DFT results

Q: What does r2SCAN give for wolframite-type ScTaO4?
A: The ΔH_f is -3.5 eV atom⁻¹.

Q: What does PBE give for Co3PtSi4 [R3] (remark: doubtful: it includes the strain energy of another functional's geometry)?
A: The ΔH_f is -0.5 eV atom⁻¹.

Task: estimate the LDA result for InGa2Al2N5 [Cm].
Answer: ΔH_f -1.2 eV atom⁻¹

Task: estimate the PBEsol result for LaIn3Si2 [P6/mmm].
Answer: ΔH_f 0.0 eV atom⁻¹

Task: estimate the PBE result for NbAg [Pm-3m].
Answer: ΔH_f 0.5 eV atom⁻¹

Q: What does PBEsol give for TiSi2GeO8 [P-1]?
A: The ΔH_f is -2.6 eV atom⁻¹.

Q: What does MACE-MPA-0 (machine-learned potential) give for AlWCo4 [F-43m]?
A: The ΔH_f is -0.1 eV atom⁻¹.

Q: What does LDA give for Bi4SeTe5 [Cm]?
A: The ΔH_f is -0.2 eV atom⁻¹.

Task: estimate the PET-OMat-S (machine-learned potential) result for MnPtNi6 [P4/mmm].
Answer: ΔH_f -0.1 eV atom⁻¹

Task: estimate the r2SCAN result for a sheet of PtSSe.
Answer: ΔH_f -0.4 eV atom⁻¹

Q: What does r2SCAN give for TaGe2Sb [R3m]?
A: The ΔH_f is 0.3 eV atom⁻¹.

Task: estimate the PBEsol result for BaSrZr2S6 [P-6m2].
Answer: ΔH_f -1.8 eV atom⁻¹

Task: estimate the PBEsol result for LiAlHf2O6 [P4/mmm].
Answer: ΔH_f -2.6 eV atom⁻¹

Task: estimate the PET-OMat-S (machine-learned potential) result for MgFeSe2 [Cm].
Answer: ΔH_f -0.6 eV atom⁻¹

Task: estimate the LDA result for LiYTe2 [R-3m].
Answer: ΔH_f -1.4 eV atom⁻¹

Task: estimate the PET-OMat-S (machine-learned potential) result for Sb2Ge2Se2S3 [P3m1] (remark: doubtful: it includes the strain energy of another functional's geometry).
Answer: ΔH_f -0.2 eV atom⁻¹

Task: estimate the optB88-vdW result for Hf2CN [R-3m] (remark: doubtful: it includes the strain energy of another functional's geometry).
Answer: ΔH_f -1.7 eV atom⁻¹

Q: What does rev-vdW-DF2 give for SnGe3O4 [Pm]?
A: The ΔH_f is -1.3 eV atom⁻¹.

Task: estimate the LDA result for TaW2MoSe8 [P3m1] (remark: doubtful: it includes the strain energy of another functional's geometry).
Answer: ΔH_f -0.7 eV atom⁻¹

Task: estimate the LDA result for Ni4GeSi3 [Pm].
Answer: ΔH_f -0.5 eV atom⁻¹

Q: What does PBE give for CaSnZr2O6 [P4/mmm]?
A: The ΔH_f is -2.7 eV atom⁻¹.

Q: What does PBEsol give for WTiO4 [Cmmm] (remark: doubtful: it includes the strain energy of another functional's geometry)?
A: The ΔH_f is -2.5 eV atom⁻¹.

Task: estimate the LDA result for In2SbBi [P4mm].
Answer: ΔH_f 0.0 eV atom⁻¹

Q: What does r2SCAN give for Ga2NP [P3m1] (remark: doubtful: it includes the strain energy of another functional's geometry)?
A: The ΔH_f is 0.0 eV atom⁻¹.